Compound	Functional	Remark	Result
GeSn (6.25% Sn)/Hg₀.₁₂₅Mg₀.₈₇₅S₀.₇₅Se₀.₂₅ interface (substrate: In₀.₃₁₂₅Ga₀.₆₈₇₅As(110))	HSE06 with spin–orbit coupling	this method failed a lab check: barrier for electrons	conduction band offset ΔEc (positive if lower in Ge₀.₉₃₇₅Sn₀.₀₆₂₅) 0.230 eV
In₀.₅₆₂₅Al₀.₀₆₂₅Ga₀.₃₇₅As/InAsP (75% P) interface (substrate: InP(001))	HSE06 with spin–orbit coupling	-	conduction band offset ΔEc (positive if lower in In₀.₅₆₂₅Al₀.₀₆₂₅Ga₀.₃₇₅As) 0.151 eV; valence band offset ΔEv (positive if lower in InAs₀.₂₅P₀.₇₅) 0.252 eV; calculated bandgap of In₀.₅₆₂₅Al₀.₀₆₂₅Ga₀.₃₇₅As 0.691 eV; calculated bandgap of InAs₀.₂₅P₀.₇₅ 1.09 eV
GaP/Al0.4375Ga0.5625As0.3125P0.6875 on GaP(001)	HSE06 with spin–orbit coupling	-	conduction band offset ΔEc (positive if lower in GaP) -0.260 eV; valence band offset ΔEv (positive if lower in Al₀.₄₃₇₅Ga₀.₅₆₂₅As₀.₃₁₂₅P₀.₆₈₇₅) -0.00465 eV; calculated bandgap of GaP 2.22 eV; calculated bandgap of Al₀.₄₃₇₅Ga₀.₅₆₂₅As₀.₃₁₂₅P₀.₆₈₇₅ 1.95 eV
GaAs/AlGaAs (93.75% Al) interface (substrate: GaAs(001))	HSE06 with spin–orbit coupling	-	conduction band offset ΔEc (positive if lower in GaAs) 0.118 eV; valence band offset ΔEv (positive if lower in Al₀.₉₃₇₅Ga₀.₀₆₂₅As) 0.546 eV; calculated bandgap of GaAs 1.30 eV; calculated bandgap of Al₀.₉₃₇₅Ga₀.₀₆₂₅As 1.97 eV
InAs/MgSe interface (substrate: InAs₀.₆₂₅P₀.₃₇₅(110))	HSE06 with spin–orbit coupling	this method failed a lab check: barrier for electrons	conduction band offset ΔEc (positive if lower in InAs) 1.19 eV
AlAs0.125Sb0.875/GaSb on GaAs0.0625Sb0.9375(001)	HSE06 with spin–orbit coupling	-	conduction band offset ΔEc (positive if lower in AlAs₀.₁₂₅Sb₀.₈₇₅) -0.350 eV; valence band offset ΔEv (positive if lower in GaSb) -0.527 eV; calculated bandgap of AlAs₀.₁₂₅Sb₀.₈₇₅ 1.49 eV; calculated bandgap of GaSb 0.610 eV
LaAl₀.₇₅Sc₀.₂₅O₃/NaTa₀.₅Sb₀.₅O₃ interface (substrate: LaAl₀.₇₅Sc₀.₂₅O₃(001))	a dielectric-dependent hybrid with spin–orbit coupling	this method failed a lab check: barrier for electrons	conduction band offset ΔEc (positive if lower in LaAl₀.₇₅Sc₀.₂₅O₃) -1.06 eV
InAs/Al0.6875Ga0.3125P0.0625Sb0.9375 on InAs(001)	HSE06 with spin–orbit coupling	-	conduction band offset ΔEc (positive if lower in InAs) 1.38 eV; valence band offset ΔEv (positive if lower in Al₀.₆₈₇₅Ga₀.₃₁₂₅P₀.₀₆₂₅Sb₀.₉₃₇₅) -0.307 eV; calculated bandgap of InAs 0.300 eV; calculated bandgap of Al₀.₆₈₇₅Ga₀.₃₁₂₅P₀.₀₆₂₅Sb₀.₉₃₇₅ 1.37 eV
AlSb/AlGaSb (6.25% Al) interface (substrate: GaSb(001))	HSE06 with spin–orbit coupling	-	conduction band offset ΔEc (positive if lower in AlSb) -0.401 eV; valence band offset ΔEv (positive if lower in Al₀.₀₆₂₅Ga₀.₉₃₇₅Sb) -0.415 eV; calculated bandgap of AlSb 1.46 eV; calculated bandgap of Al₀.₀₆₂₅Ga₀.₉₃₇₅Sb 0.640 eV
Zn₀.₄₃₇₅Mg₀.₅₆₂₅S₀.₆₂₅Te₀.₃₇₅/HgZnS (56.25% Hg) interface (substrate: MgS(001))	HSE06 with spin–orbit coupling	-	conduction band offset ΔEc (positive if lower in Zn₀.₄₃₇₅Mg₀.₅₆₂₅S₀.₆₂₅Te₀.₃₇₅) -1.55 eV; valence band offset ΔEv (positive if lower in Hg₀.₅₆₂₅Zn₀.₄₃₇₅S) 0.655 eV; calculated bandgap of Zn₀.₄₃₇₅Mg₀.₅₆₂₅S₀.₆₂₅Te₀.₃₇₅ 2.30 eV; calculated bandgap of Hg₀.₅₆₂₅Zn₀.₄₃₇₅S 1.40 eV
InGaSb (50% In)/InAlSb (37.5% In) interface (substrate: In₀.₂₅Al₀.₇₅Sb(001))	HSE06 with spin–orbit coupling	-	conduction band offset ΔEc (positive if lower in In₀.₅Ga₀.₅Sb) 0.686 eV; valence band offset ΔEv (positive if lower in In₀.₃₇₅Al₀.₆₂₅Sb) 0.292 eV; calculated bandgap of In₀.₅Ga₀.₅Sb 0.271 eV; calculated bandgap of In₀.₃₇₅Al₀.₆₂₅Sb 1.25 eV
GaAsSb (25% Sb)/GaAs interface (substrate: GaAs₀.₇₅Sb₀.₂₅(001))	HSE06 with spin–orbit coupling	-	conduction band offset ΔEc (positive if lower in GaAs₀.₇₅Sb₀.₂₅) -0.0286 eV; valence band offset ΔEv (positive if lower in GaAs) 0.177 eV; calculated bandgap of GaAs₀.₇₅Sb₀.₂₅ 0.863 eV; calculated bandgap of GaAs 1.01 eV
AlPSb (25% Sb)/InGaP (31.25% In) interface (substrate: GaAs(001))	HSE06 with spin–orbit coupling	-	conduction band offset ΔEc (positive if lower in AlP₀.₇₅Sb₀.₂₅) 0.371 eV; valence band offset ΔEv (positive if lower in In₀.₃₁₂₅Ga₀.₆₈₇₅P) 0.0852 eV; calculated bandgap of AlP₀.₇₅Sb₀.₂₅ 1.50 eV; calculated bandgap of In₀.₃₁₂₅Ga₀.₆₈₇₅P 1.96 eV
GaAsSb (87.5% Sb)/InP interface (substrate: InP(001))	HSE06 with spin–orbit coupling	-	conduction band offset ΔEc (positive if lower in GaAs₀.₁₂₅Sb₀.₈₇₅) -0.453 eV; valence band offset ΔEv (positive if lower in InP) 1.18 eV; calculated bandgap of GaAs₀.₁₂₅Sb₀.₈₇₅ 0.659 eV; calculated bandgap of InP 1.38 eV
Hg0.375Zn0.625S/Zn0.25Cd0.1875Mg0.5625S on GaAs(001)	HSE06 with spin–orbit coupling	-	conduction band offset ΔEc (positive if lower in Hg₀.₃₇₅Zn₀.₆₂₅S) 0.956 eV; valence band offset ΔEv (positive if lower in Zn₀.₂₅Cd₀.₁₈₇₅Mg₀.₅₆₂₅S) 0.778 eV; calculated bandgap of Hg₀.₃₇₅Zn₀.₆₂₅S 1.83 eV; calculated bandgap of Zn₀.₂₅Cd₀.₁₈₇₅Mg₀.₅₆₂₅S 3.57 eV
K₀.₅Ag₀.₅Ta₀.₅Nb₀.₅O₃/K₀.₅Ag₀.₅NbO₃ interface (substrate: K₀.₅Ag₀.₅Ta₀.₅Nb₀.₅O₃(001))	a dielectric-dependent hybrid with spin–orbit coupling	this method failed a lab check: barrier for electrons	conduction band offset ΔEc (positive if lower in K₀.₅Ag₀.₅Ta₀.₅Nb₀.₅O₃) -0.299 eV
In₀.₃₇₅Al₀.₄₃₇₅Ga₀.₁₈₇₅As/GaAsSb (37.5% Sb) interface (substrate: InP(001))	HSE06 with spin–orbit coupling	-	conduction band offset ΔEc (positive if lower in In₀.₃₇₅Al₀.₄₃₇₅Ga₀.₁₈₇₅As) -0.0750 eV; valence band offset ΔEv (positive if lower in GaAs₀.₆₂₅Sb₀.₃₇₅) -0.564 eV; calculated bandgap of In₀.₃₇₅Al₀.₄₃₇₅Ga₀.₁₈₇₅As 1.28 eV; calculated bandgap of GaAs₀.₆₂₅Sb₀.₃₇₅ 0.637 eV
AlAs0.9375P0.0625/Al0.1875Ga0.8125As on GaAs0.75P0.25(001)	HSE06 with spin–orbit coupling	-	conduction band offset ΔEc (positive if lower in AlAs₀.₉₃₇₅P₀.₀₆₂₅) 0.210 eV; valence band offset ΔEv (positive if lower in Al₀.₁₈₇₅Ga₀.₈₁₂₅As) -0.519 eV; calculated bandgap of AlAs₀.₉₃₇₅P₀.₀₆₂₅ 1.90 eV; calculated bandgap of Al₀.₁₈₇₅Ga₀.₈₁₂₅As 1.59 eV
In0.1875Al0.8125As/InP on InP(001)	HSE06 with spin–orbit coupling	-	conduction band offset ΔEc (positive if lower in In₀.₁₈₇₅Al₀.₈₁₂₅As) -0.479 eV; valence band offset ΔEv (positive if lower in InP) 0.110 eV; calculated bandgap of In₀.₁₈₇₅Al₀.₈₁₂₅As 1.75 eV; calculated bandgap of InP 1.38 eV
In₀.₁₈₇₅Al₀.₆₈₇₅Ga₀.₁₂₅As₀.₃₇₅P₀.₆₂₅/GaAsP (18.75% P) interface (substrate: GaAs(001))	HSE06 with spin–orbit coupling	-	conduction band offset ΔEc (positive if lower in In₀.₁₈₇₅Al₀.₆₈₇₅Ga₀.₁₂₅As₀.₃₇₅P₀.₆₂₅) 0.0437 eV; valence band offset ΔEv (positive if lower in GaAs₀.₈₁₂₅P₀.₁₈₇₅) -0.576 eV; calculated bandgap of In₀.₁₈₇₅Al₀.₆₈₇₅Ga₀.₁₂₅As₀.₃₇₅P₀.₆₂₅ 1.99 eV; calculated bandgap of GaAs₀.₈₁₂₅P₀.₁₈₇₅ 1.46 eV
La₀.₅Bi₀.₅ScO₃/BaTiO₃ interface (substrate: CaSnO₃(001))	a dielectric-dependent hybrid with spin–orbit coupling	this method failed a lab check: barrier for electrons	conduction band offset ΔEc (positive if lower in La₀.₅Bi₀.₅ScO₃) -1.40 eV
GaSb/AlAs0.5Sb0.5 on GaSb(001)	HSE06 with spin–orbit coupling	-	conduction band offset ΔEc (positive if lower in GaSb) 0.116 eV; valence band offset ΔEv (positive if lower in AlAs₀.₅Sb₀.₅) 0.614 eV; calculated bandgap of GaSb 0.589 eV; calculated bandgap of AlAs₀.₅Sb₀.₅ 1.32 eV
Al₀.₅Ga₀.₅As₀.₁₈₇₅Sb₀.₈₁₂₅/GaSb interface (substrate: GaSb(001))	HSE06 with spin–orbit coupling	-	conduction band offset ΔEc (positive if lower in Al₀.₅Ga₀.₅As₀.₁₈₇₅Sb₀.₈₁₂₅) -0.251 eV; valence band offset ΔEv (positive if lower in GaSb) -0.281 eV; calculated bandgap of Al₀.₅Ga₀.₅As₀.₁₈₇₅Sb₀.₈₁₂₅ 1.12 eV; calculated bandgap of GaSb 0.589 eV
AlGaAs (18.75% Al)/Al₀.₀₆₂₅Ga₀.₉₃₇₅As₀.₈₁₂₅Sb₀.₁₈₇₅ interface (substrate: GaAs(001))	HSE06 with spin–orbit coupling	-	conduction band offset ΔEc (positive if lower in Al₀.₁₈₇₅Ga₀.₈₁₂₅As) -0.0693 eV; valence band offset ΔEv (positive if lower in Al₀.₀₆₂₅Ga₀.₉₃₇₅As₀.₈₁₂₅Sb₀.₁₈₇₅) -0.361 eV; calculated bandgap of Al₀.₁₈₇₅Ga₀.₈₁₂₅As 1.53 eV; calculated bandgap of Al₀.₀₆₂₅Ga₀.₉₃₇₅As₀.₈₁₂₅Sb₀.₁₈₇₅ 1.10 eV